DFT results

Ag2Al (space group I4/mmm, tetragonal) was studied in SevenNet-0 (machine-learned potential) (remark: without LO-TO splitting), where its highest zone-center phonon equals 190 cm-1.
AuGeAs2 (space group C2/m, monoclinic) was studied in GGA-PBEsol, where its volume equals 19.5 Å³/atom.